First-principles data

When the gas-phase abstraction Co(acac)2 + H → Co(CH3C(O)CHC(CH2)O)(acac) + H2 (acac: acetylacetonate) is calculated with ωB97M-V//ωB97X-D3(BJ), the Eckart transmission coefficient for the highest-energy transition state at 100 °C is 4.7, the Eckart transmission coefficient for the highest-energy transition state at 200 °C is 2.5, the Eckart transmission coefficient for the highest-energy transition state at 300 °C is 1.9 and the Eckart transmission coefficient for the highest-energy transition state at 400 °C is 1.6.
We ran PBEsol on rescaled r²SCAN geometries (VASP) on substitutional Y on the Ga sublattice at an anti-phase boundary on (110) in gallium(III) arsenide in F-43m, #216 (after sliding sideways from the ideal structure, charge 0) (remark: not checked against measurements; the reference site may not be converged) and found that its segregation energy at the site closest to the fault plane (negative = bound) is 0.407 eV and its segregation energy at the lowest-energy site near the fault (negative = bound) is -0.174 eV.
When an O atom (of a hydroxyl; neighbours In at 2.18 Å (which has 6 O), In at 2.19 Å (6 O); H at 0.981 Å; 0.98 Å from the defect) at interstitial H (charge +1; as a hydroxyl; nearest metals In at 2.7 Å, In at 2.7 Å, In at 2.7 Å, Ga at 3.0 Å and In at 3.3 Å) in amorphous indium-gallium oxide (1:1 In:Ga) (1 eV broadening, energy scale calibrated to ZnO's measured peak) is calculated with r²SCAN with a full core hole (remark: such values missed their lab check; a learned potential made the glass), the O K-edge onset energy (σ = 0.25 Mb) is 532.92 eV, the center of mass of the O K-edge XAS spectrum between 528 and 548 eV is 539.34 eV, the O K-edge XANES peak energy (peak 1 of 3) is 534.2 eV, the energy of the 2nd of 3 peaks in the O K-edge XANES is 536.8 eV and the photon energy at the 3rd of 3 O K-edge absorption maxima is 539.3 eV.
When orthorhombic Pca2_1 HfO2 with La and Sc on 6.25% and 6.25% of the cation sites and compensating V_O on 3.12% of the O sites (stress-free, one quasi-random Hf28La2Sc2O62 cell, uniform polarization reversal with oxygen crossing the cation planes, through Pbcm) is calculated with HSE06 on r²SCAN+rVV10 geometries (remark: not checked against measurements), the polarisation switching barrier is 169.2 meV per formula unit.